When interstitial H (charge +1; 1.3 Å into the amorphous SiO2 from the interface; nearest its centre are H at 0.0 Å, O at 1.0 Å and O at 1.9 Å) in a stack of SiO₂ layer on the (110) surface of silicon is calculated with PBEsol on HSE06 geometries (remark: atoms' shifts narrowly missed their lab check; one small model of the interface), the initial-state O 1s binding-energy shift caused by the defect (one atom 1.0 Å from the defect's centre) is 2.74 eV, the initial-state O 1s binding-energy shift caused by the defect (one atom 1.9 Å from the defect's centre) is 1.01 eV, the initial-state Si 2p binding-energy shift caused by the defect (one atom 2.3 Å from the defect's centre) is 1.18 eV, the initial-state Si 2p binding-energy shift caused by the defect (one atom 2.5 Å from the defect's centre) is 0.92 eV, the initial-state O 1s binding-energy shift caused by the defect (one atom 2.6 Å from the defect's centre) is 0.88 eV and the initial-state O 1s binding-energy shift caused by the defect (one atom 2.7 Å from the defect's centre) is 0.48 eV.